## orthorhombic Li2CdSiSe2Te2 (Fmm2)
BLYP results
ΔH_f: -0.8 eV per atom

## trigonal AgNaCu2Se2 (P-3m1)
LAK results
remark: doubtful: it includes the strain energy of another functional's geometry
ΔH_f: -0.4 eV per atom